Computed values

With r²SCAN, we obtain for Ca2 La1 O6 Ta1 (space group P2<sub>1</sub>) a calculated band gap of 4.72 eV.

Calculations on Ni7 Th2 (space group R-3m) with r²SCAN yield a calculated band gap of 0.00 eV.